Calculated properties

formula  symmetry  theory  birefringence  refractive index
Re2Bi4O13  P21, #4  r2SCAN, of the electrons alone, at long wavelengths  0.055  2.083
YCuS2  Pnma  r2SCAN, of the electrons alone, at long wavelengths  0.183  2.679
K8Li6Be6GeF30  P3  r2SCAN, of the electrons alone, at long wavelengths  0.003  1.352
AgLiF4  C2/c, #15  HSE06, of the electrons alone, at long wavelengths  0.138  1.578
NaTaB2O6  P-3, #147  HSE06, of the electrons alone, at long wavelengths  0.239  1.642
CsSeCN  Pnma, #62  r2SCAN, of the electrons alone, at long wavelengths  0.166  1.719
Ga2As2Te5  P-3m1, #164  r2SCAN, of the electrons alone, at long wavelengths  1.861  5.000
HgICl  Pmc21  r2SCAN, of the electrons alone  0.424  2.162
K2SiAs2  Ibam, #72  r2SCAN, of the electrons alone, at long wavelengths  0.584  2.372
PdK2Br6  I4/m, #87  r2SCAN, of the electrons alone, at long wavelengths  0.192  2.345
PdScAs  F-43m, #216  r2SCAN, of the electrons alone, at long wavelengths  0.000  4.051
AgTlTe  Pnma, #62  r2SCAN, of the electrons alone  0.333  3.915
NaBiSn2Te4  C2/m  r2SCAN, of the electrons alone, at long wavelengths  0.890  5.183
RbMgBr3  P63/mmc  r2SCAN, of the electrons alone, at long wavelengths  0.013  1.711
Na2PoTe  Cmcm, #63  r2SCAN, of the electrons alone, at long wavelengths  0.965  2.620
ThLi2P2  P-3m1, #164  r2SCAN, of the electrons alone, at long wavelengths  0.506  3.038
BiKF4  P4/mmm, #123  r2SCAN, of the electrons alone, at long wavelengths  0.131  1.622
Ti2BiLiO6  R3, #146  HSE06, of the electrons alone, at long wavelengths  0.191  2.320
TlBr3  R-3m, #166  r2SCAN, of the electrons alone  1.402  2.555
Ba2VN3  Cmce  r2SCAN, of the electrons alone, at long wavelengths  0.131  2.542
TiHg2Te4  I-4, #82  r2SCAN, of the electrons alone, at long wavelengths  0.209  3.651
Pt2TlSe3  P-3m1, #164  r2SCAN, of the electrons alone  0.011  4.468
LaPbNaCl6  P3, #143  r2SCAN, of the electrons alone, at long wavelengths  0.055  1.972
cubic perovskite RbPbF3  Pm-3m  r2SCAN, of the electrons alone  0.000  1.649